First-principles data

r²SCAN+rVV10 run on Li2Sn3O7 in C2 finished: magnetic moment per atom = 0.00 μB/atom
r²SCAN run on Tl2Ge2O7 in C2/m, monoclinic, (110) face finished: specific surface energy = 0.71 J/m²
PBE0 run on CaNdNiTaO6 in Pc, monoclinic (remark: 4f levels left out) finished: computed minimum vertical gap between the valence and conduction bands = 5.99 eV
r²SCAN run on MnP-type PdSi, (011) face (remark: on (011), next to Si) finished: E_ads(dissociated H2S, adjacent fragments, r2SCAN) = -1.94 eV
r²SCAN+U, scaled to measurement run on Cd2TiO4 in Fd-3m, cubic finished: Mn²⁺ emission energy (r2SCAN+U) = 1.78 eV
the study of a defect (r²SCAN+rVV10, against HSE06's band edges) run on MgCdSn2As4 in I-4, tetragonal, germanium dopant on an arsenic site (Ge_As) finished: mid-gap defect formation energy in the most favourable chemical-potential limit = 1.22 eV
r²SCAN run on RhNbO4 in I41md, (100) surface finished: r2SCAN E_ads(CH4, molecular) = -0.56 eV
r²SCAN run on TaIrGe in Pnma finished: density ρ = 15.98 g/cc, formation energy with respect to competing phases = 212 meV per atom, cohesion energy = 6.78 eV atom⁻¹, Fermi-level density of states = 0.18 per eV per atom
r²SCAN run on Nb3Bi in P4/nmm, tetragonal, (001) face (remark: on (001), O nearest to Bi, H to Nb) finished: r2SCAN H2O(g) dissociative chemisorption barrier = 2.35 eV, H2O dissociation barrier relative to the adsorbed molecule at the r2SCAN level = 2.46 eV, r2SCAN TS energy for H2O dissociation relative to the gas-phase molecule and clean surface = 2.35 eV
r²SCAN run on CuAu4 in R-3m, rhombohedral, neutral copper monovacancy (V_Cu) finished: net moment change per monovacancy (ΔM_vac) = 0.00 μB
r²SCAN run on Pr3Tb3Al2Br6 in Fmmm, (100) surface (remark: on the PrTbAlBr side of (100), nearest to Al) finished: E_ads(dissociated H2, adjacent fragments, r2SCAN) = -0.83 eV
r²SCAN+rVV10 run on Li2ZnSnS4 in Pmn21 finished: V/N = 21.0 Å³/atom
r²SCAN run on TlLu7Ge4O20 in Pc, monoclinic finished: magnetic moment per atom = 0.00 μB/atom
r²SCAN run on Ba16O15(O2) in R-3m, rhombohedral, spin-paired calculation finished: V/N = 21.1 Å³/atom
r²SCAN run on K2SrCu4O8 in Immm finished: ΔEf = -1.25 eV atom⁻¹
r²SCAN+U run on Mn2CrSbO6 in P-1, triclinic finished: computed minimum vertical gap between the valence and conduction bands = 1.94 eV